Calculations on Rh(Hf) in monoclinic HfO2 (spin state with total moment 0 μB for defect charge -1 and 1 μB for defect charge -2) with DD-r²SCAN (remark: such barriers missed their lab check, and real ones can be far lower) yield a classical electron-capture energy barrier from the crossing of the configuration-coordinate curves, initial charge -1 of 0.22 eV and a Marcus activation energy for electron capture by the defect in charge state -1 of 0.08 eV.